LaAlGe3O9 [R-3] by r2SCAN → magnetic moment 0.00 μB/atom
Au₂Sn₃ [P6₃/mmc] by r2SCAN → magnetic moment 0.00 μB/atom
Al3BN4 [Pc] by r2SCAN → magnetic moment 0.00 μB/atom
Ca₃F₂N₂Sr [R-3m] by HSE06 → magnetic moment 0.00 μB/atom
Si₆Tl [P-3m1] by r²SCAN+rVV10 → magnetic moment 0.00 μB/atom
Ca3Hf5O3N5 [P4/mmm] by r2SCAN → magnetic moment 0.00 μB/atom
O₃Sn₂ [R-3] by HSE06 → magnetic moment 0.00 μB/atom
Co₄NiTe₄ [P-1] by r2SCAN → magnetic moment 0.12 μB/atom
Al₃Ti₂ [C2/m] by PBEsol → magnetic moment 0.00 μB/atom
BaCuLi [P4/nmm] by r2SCAN → magnetic moment 0.00 μB/atom
CsGa₄Ge₂Ir [P4/mmm] by r²SCAN+rVV10 → magnetic moment 0.00 μB/atom
Hf₆N₉Rb₂ [P-31m] by r2SCAN → magnetic moment 0.00 μB/atom
BeCu₄ [I4/m] by r2SCAN → magnetic moment 0.00 μB/atom
CaO₄SiV [Pnma] by r2SCAN → magnetic moment 0.00 μB/atom
In₂SSn [I-42d] by HSE06+D3 → magnetic moment 0.00 μB/atom
cubic CsK₂Sb by r²SCAN+rVV10 → magnetic moment 0.00 μB/atom
BaCaSi [Pnma] by r²SCAN+rVV10 → magnetic moment 0.00 μB/atom
Ac₂Cl₂Si [P-3m1] by r²SCAN+rVV10 → magnetic moment 0.00 μB/atom
Cu2HfSi2S6 [C2] by r2SCAN → magnetic moment 0.00 μB/atom
hexagonal Co₁₇Y₂ by r2SCAN → magnetic moment 1.50 μB/atom [measured: saturation moment per atom = 1.41 μB (hexagonal)]
C₂HfN₄ [Pbcn] by r²SCAN+rVV10 → magnetic moment 0.00 μB/atom
ClF₂Gd₂O₃Y [P4/nmm] by r²SCAN+rVV10 → magnetic moment 0.00 μB/atom
Zr3TaPb2C3 [P3m1] by r2SCAN → magnetic moment 0.00 μB/atom
Ag6BiO8(CO3) [Imm2] by r²SCAN+rVV10 → magnetic moment 0.03 μB/atom